DFT results

Formula; Theory; Remark; log10 of the high-pressure-limit rate constant in s⁻¹ at 200 °C; log10 of the high-pressure-limit rate constant in s⁻¹ at 300 °C; log10 of the high-pressure-limit rate constant in s⁻¹ at 400 °C
the gas-phase reaction Ga(NiPr2)3 → GaH(NiPr2)2 + iPrN=CMe2; transition-state theory on r²SCAN-D4//PBE0-D3(BJ); not checked against measurements; -2.8; 0.0; 1.9
gas-phase reaction TaF4(NEtMe) → TaHF4 + MeN=CHMe; transition-state theory on ωB97M-V//PBE0-D3(BJ); "not checked against measurements; the saddle lies below the separated products"; -5.6; -2.3; 0.0